DFT results

| formula | symmetry | theory | result |
|---|---|---|---|
| cubic MgCu₂O₄ | Fd3̄m, #227 | r²SCAN+U | magnetic moment 0.6 Bohr magnetons per atom |
| cubic ScO | Fm3̄m, #225 | r2SCAN meta-GGA | heat of formation -3.1 eV/atom |